Computed values

At the SevenNet-l3i5 (machine-learned potential) level, NiPdSi2 [Pmn2_1] (remark: without LO-TO splitting) shows a top optical phonon of 367 cm⁻¹.
At the HSEsol level, Ge(101) [I4/mmm] (10.3 Å film, hydrogen-capped) shows a calculated smallest direct gap of 1.911 eV.
According to PW91, a neutral In vacancy in In2Cu [Fm-3m] (24-atom cell, Cu-rich) (remark: doubtful) has a defect formation energy of 1.34 eV.
At the GGA-PBE level, Cu2Co3(001) [C2/m] (11.8 Å film) shows a work function of 4.04 eV.
At the PBE+D3 level, the (010) surface of SnGe2N4 [P21/m] (8.1 Å film) shows an ionization potential of 5.86 eV.
According to PBE+D4, AlGa2In3P6 [P3m1] has a calculated widest gap near the Fermi level of 0.692 eV and a calculated gap between filled and empty levels of 0.692 eV.
According to HSE, AuAgK4Sb2 [C2/m] has a calculated band gap of 1.63 eV.
At the r²SCAN level, a neutral vacant Sc site in InScYN3 [I4mm] (30-atom cell) (remark: doubtful: the moment doesn't fit the electron count, so bands are partly filled on this k-mesh) shows a calculated widest gap near the Fermi level of 1.484 eV and a calculated gap between filled and empty levels of 0.000 eV.
According to GGA-PBE, Mo2SbS2 [P2_1/m] has a mean distance from Mo to its 3 nearest neighbours of 2.371 Å.
According to GGA-PBE, ordered Mg0.5Zn0.5F2(100) [Cmmm] (13.4 Å film) has a surface energy of 0.45 J/m².
In the lab, Ti (phase not stated) shows a mean surface energy of 1.69 J/m² (at the melting point). At the SevenNet-l3i5 (machine-learned potential) level, Ti(10-10) [P6/mmm] (14.5 Å film) shows a surface energy of 1.63 J/m².
At the RPBE level, Ta3Zr2(0001) [R-3m] (4.9 Å film) shows a density of states within about 0.2 eV of the Fermi level of 1.910 states/eV per atom.